{"formula": "a-Ta₂O₅ surface at a coverage of 4.7 OH/nm²", "case": "band of the O-H stretch of OH bonded to two Ta (the higher in wavenumber of 2 such; one mode per cell), cell area 1.3 nm²", "xc": "r2SCAN+rVV10", "remark": "such values missed their lab check in r2SCAN+rVV10; one small patch, and a learned potential made the glass", "ω_harm [cm-1]": 3815, "anharmonic frequency (Morse estimate) [cm-1]": 3628, "harmonic freq. (deuterated, H → D) [cm-1]": 2778}
{"formula": "S on a Ni site at the Σ9 (221)[1-10] symmetric tilt grain boundary of CsCl-structured NiAl", "case": "solute concentration at the boundary of 1 atom/0.74 nm²", "xc": "DFT-PBEsol", "remark": "not checked against measurements; the cut leaves faces that lie above the crystal's plain ones", "Δ(2γ_int) per solute atom in the Rice-Wang model, solute in the as-cleaved position (negative = embrittling) [eV]": -3.13}
{"formula": "one additional O atom incorporated in an amorphous Ta₅₀C₂₅N₂₅ matrix", "case": "one simulation box, in the deepest energy well, surrounded by Ta at 2.06, 2.07, 2.20 and 2.29 Å", "xc": "DFT (r2SCAN)", "remark": "a learned potential made the glass", "O vibrational frequency (frozen host, lowest of three modes) [cm-1]": 414, "frequency of the second-lowest of the three oxygen vibrational modes with the host held fixed [cm-1]": 487, "highest of the three O vibrational frequencies with host atoms fixed [cm-1]": 548}
{"formula": "Ru(EtCp)2 adsorbed on Ru(0001) precovered with 7.5 NH per nm²", "case": "surface cell area 1.59 nm²", "xc": "rev-vdW-DF2", "max. C-C bond length (adsorbate) [angstrom]": 1.53, "longest Ru-C bond length in the adsorbate [angstrom]": 2.21}
{"formula": "β-Si3N4(0001) with 6.0 OH and 6.0 NH per nm²", "case": "etch step (*N)2(*NH)Si(OH) + HF(g) → (*N)(*NH)SiF(OH) + *NH (HF breaking the Si-N back bond (to *N)), 1.50 nm² cell", "xc": "r2SCAN+rVV10", "remark": "not checked against measurements; the surface is metastable, as it has a lower form", "E_ads of the reactant (negative if bound) [eV]": -0.55, "E(product) − E(separated reactants) [eV]": -0.15, "energy change on forming the product from the separated reactants at the most favourable site identified [eV]": -0.35}
{"formula": "Cu₃Al", "sg": "Pmmn", "case": "off-stoichiometric with 0.2 at% extra Cu, axes chosen so that a < b", "xc": "PBEsol + dilute-defect thermodynamics", "remark": "the same calculation in r2SCAN missed its lab check on diffusion in compounds; a lower path may exist", "effective activation energy for diffusion along b via the Al antisite-vacancy pair at 300 °C (formation + migration) [eV]": 2.66, "effective activation energy for divacancy-mediated diffusion along the b axis at 300 °C (formation + migration) [eV]": 3.31}
{"formula": "180° domain wall on the (010) plane of Pca2_1 Hf₀.₅Zr₀.₅O₂", "case": "with the tetragonal pattern reversed and the polar layers in register, which is locally Pbca, cations ordered in planes that alternate along c, at +2% biaxial strain across the polar axis", "xc": "HSE06 on r2SCAN+rVV10 geometries", "remark": "not checked against measurements", "calculated bandgap (of a single domain, on the supercell's k-mesh) [eV]": 5.59, "calculated bandgap (with the walls, on the supercell's k-mesh) [eV]": 5.51, "valence band maximum relative to that of a single domain [eV]": -0.01, "conduction band offset relative to a single domain [eV]": -0.09}
{"formula": "W", "sg": "Im-3m", "case": "F–vacancy complex, F coordinated by 5 W", "xc": "DFT (r2SCAN)", "remark": "rough, from a coarse k-mesh", "trace of the relaxation volume tensor [Å³]": -2.3}
{"formula": "rutile TiO2", "sg": "P42/mnm", "case": "Ga on Ti's site, charge 0, spin 1/2, about C1 symmetry, nucleus: O with 3 Ti at 1.93 to 2.02 Å, 2.75 Å from the atom with the most spin, mean of 2 alike", "xc": "r2SCAN on HSE06 geometries", "remark": "in a test radical the isotropic part was over 25% off the all-electron value", "isotropic ¹⁷O hyperfine constant A_iso [MHz]": -7.48, "uniaxial hyperfine constant b of the oxygen-17 nucleus (A∥ = a + 2b) [MHz]": -6.15}
{"formula": "the reaction acac* + H2O* → Hacac* + OH* on Rh(111)", "case": "Hacac: acetylacetone (enol), acac: acetylacetonate", "xc": "RPBE//rev-vdW-DF2", "remark": "the saddle is mainly another motion than the bond's breaking", "barrier height from the separately adsorbed reactants [eV]": 0.45}
{"formula": "oxidative addition Co(CO)₂(NO)(g) + CH₃CH₂I(g) → Co(C₂H₅)I(CO)₂(NO)(g)", "xc": "PW6B95-D3(BJ)//ωB97X-D3(BJ)", "remark": "the same calculation in ωB97M-V missed its lab check on transition metals' reaction enthalpies; spin-contaminated; the path may end in a higher isomer of the product", "heat of reaction ΔH at 298 K [kJ mol⁻¹]": -44.4}
{"formula": "gas-phase reaction Sc(NEtMe)3 + H2O → Sc(NEtMe)2(OH) + HNEtMe", "xc": "ωB97M-V//PBE0-D3(BJ)", "remark": "not checked against measurements", "heat of reaction at 298 K (ΔH, negative if exothermic) [kJ mol⁻¹]": -72.4, "reaction free energy at 298 K and 1 bar [kJ mol⁻¹]": -87, "reaction free energy at 500 K and 1 bar [kJ mol⁻¹]": -98, "reaction free energy at 700 K and 1 bar [kJ mol⁻¹]": -109}
{"formula": "Si(100)-(2×1) with every dimer capped by one OH and one H, the OH groups aligned on one side of the row", "case": "surface Si atom (bonded to O and 2 Si, and to O of the adsorbate; 1.4 Å below the adsorbate-free surface's top heavy atom) beside reacted MeCHO (inserted into a surface Si-Si bond), surface coverage 0.85 nm⁻²", "xc": "PBEsol ΔSCF on r2SCAN+rVV10 geometries", "remark": "other products may be lower", "Si 2p3/2 XPS binding energy referred to the vacuum level of the surface before adsorption and calibrated to a single measured peak [eV]": 105.17, "Si 2p3/2 chemical shift referenced to the substrate's own Si 2p3/2 line [eV]": 1.46}
{"formula": "[Cu(C₅H₇O₂)(H₂O)₄]⁺ cation in water", "case": "octahedral, doublet, ligand bound by 2 carbonyl O; ligand, in any protonation state: acetylacetonate", "xc": "B3LYP-D4/C-PCM with no outer waters", "bond length from Cu to the ligand's carbonyl O [Å]": 1.937, "r_min(Cu–O_water) [angstrom]": 2.058, "d_max(Cu–OH2) [angstrom]": 2.419}
{"formula": "InP", "case": "Cuᵢ center, q = +1, no scattering by free electrons or holes", "xc": "HSE06 (partly with r2SCAN force constants) + T-matrix and Boltzmann transport", "remark": "the same calculation in r2SCAN missed its lab check on dopants that give free carriers; the defect's scattering is probably a little low; rough, as it relaxed to another structure than r2SCAN's; that move may be an artifact of one k-point", "κ_ph (T = 300 K, n_def = 1 × 10¹⁷ cm⁻³) [W m⁻¹ K⁻¹]": 70.9, "lattice thermal conductivity κ_L (300 K, 1e18 defects/cm³) [W m⁻¹ K⁻¹]": 65.6, "phonon thermal conductivity at room temperature and a defect density of 1 × 10¹⁹ cm⁻³ [W m⁻¹ K⁻¹]": 48.3, "phonon thermal conductivity at room temperature and a defect density of 1 × 10²⁰ cm⁻³ [W m⁻¹ K⁻¹]": 28.1, "lattice part of the thermal conductivity at room temperature with 1 × 10²¹ defects per cm³ [W m⁻¹ K⁻¹]": 14.0}
{"formula": "first intermediate in the aqueous cleavage of the V-O bond of VO(OH)2-OVO(OH)2 (a cluster model of V2O5) by H2O2 (keeping its O-O bond)", "case": "3 further explicit waters, etchant at 1 mol/L, a path on which the metal first binds the new group; at this point: with the bond whole and a new group other than water on the metal", "xc": "ωB97M-V/SMD//B3LYP-D4", "V–O(leaving group) Wiberg bond index": 0.50, "q_IAO(central V) [e]": 1.41, "leaving O atom charge (IAO) [e]": -0.78}
{"formula": "dissociative attachment of a free electron to BrF₄ (gas phase, products BrF₃⁻ and F)", "xc": "B2GP-PLYP-D3(BJ)//ωB97X-D3(BJ)", "remark": "not checked against measurements", "E_th (thermochemical, 0 K) [eV]": -2.25}
{"formula": "the aqueous oxidation of the Ge-H bond of Ge(SiH3)2(OH)-H (a cluster model of SiGe) by H2O2", "case": "3 further explicit waters, etchant at 1 mol/L, one-step oxidation", "xc": "r2SCAN-D4/SMD//B3LYP-D4", "remark": "this method missed its lab check; B3LYP-D4 and ωB97M-V disagree, so the saddle may be misplaced; ωB97M-V's barriers for Ge and SiGe are far above those from measured etch rates", "Gibbs energy of activation at 25 °C taken as the largest increase from the reactants or any preceding minimum [kJ mol⁻¹]": 77.3, "log10 of the per-bond transition state theory rate in s⁻¹ at 25 °C in 1 M etchant": -0.8}
{"formula": "gas-phase reaction AlCl2(NHiPr) → AlCl2(NH2) + propene", "xc": "transition-state theory on PBE0-D3(BJ)", "remark": "not checked against measurements", "log10[k∞(200 °C)/s⁻¹]": -20.4, "log10[k∞(300 °C)/s⁻¹]": -14.4, "log10[k∞(400 °C)/s⁻¹]": -10.2}
{"formula": "CrB-type HfAl", "case": "r2SCAN-relaxed structure, a < c < b", "xc": "r2SCAN + Boltzmann transport with a constant mean free path", "remark": "not checked against measurements", "transverse ordinary magnetoresistance Δρ/ρ_0 (three-axis mean, B × mean free path = 100 T·nm) [%]": 1.1, "transverse ordinary magnetoresistance Δρ/ρ_0 (three-axis mean, B × mean free path = 1000 T·nm) [%]": 30, "orbital contribution to the longitudinal magnetoresistance at Bλ = 100 T nm, averaged over x, y and z [%]": 0.56, "orbital contribution to the longitudinal magnetoresistance at Bλ = 1000 T nm, averaged over x, y and z [%]": 11}
{"formula": "gas-phase reaction Bi(NHMe)3 → BiH(NHMe)2 + HN=CH2", "xc": "ωB97M-V//PBE0-D3(BJ)", "remark": "not checked against measurements", "heat of reaction at 298 K (ΔH, negative if exothermic) [kJ mol⁻¹]": 103.1, "reaction free energy at 298 K and 1 bar [kJ mol⁻¹]": 55, "reaction free energy at 500 K and 1 bar [kJ mol⁻¹]": 20, "reaction free energy at 700 K and 1 bar [kJ mol⁻¹]": -13}
{"formula": "AlH(N(CH₃)₃)* → AlH* + N(CH₃)₃* on the Al-terminated RuAl(100) surface", "xc": "RPBE//rev-vdW-DF2", "remark": "no saddle was found on the path", "top of the proposed energy profile, referenced to the adsorbed reactant [eV]": 0.19}
{"formula": "Zn adatom on freestanding h-BN monolayer with a one-ring, six-atom pore, 6 rim atoms each bonded to one H", "xc": "r2SCAN+rVV10", "remark": "this method missed its lab check", "E_b at the lowest-energy site, relative to the free atom (positive = bound) [eV]": 0.16, "relative energy of the permeation transition state (reference: isolated atom) [eV]": 1.32, "lowest-energy-site energy with respect to bulk zinc [eV]": 1.53, "energy change on moving one Zn atom from the bulk to the transition state for crossing the sheet [eV]": 3.00, "most favorable site energy, adatom on the perfect sheet as reference [eV]": -0.02, "energy change from an adatom on the pristine sheet to the transition state for crossing the sheet [eV]": 1.46}
{"formula": "atomic H adsorbed on bare tetragonal SrTiO3(001), TiO2-ended", "case": "coverage of 0.83 nm⁻²", "xc": "r2SCAN+rVV10", "remark": "a self-trapped state could be lower; the gap nearly closes, so it's sensitive to the cell and method; the real surface's reconstruction is left out", "adsorbate charge state from Bader charge analysis (net charge, electron gain negative) [e]": 0.59, "vacuum level shift upon adsorption [eV]": -0.20, "absolute value of the Hirshfeld magnetic moment on the adsorbate [μB]": 0.00}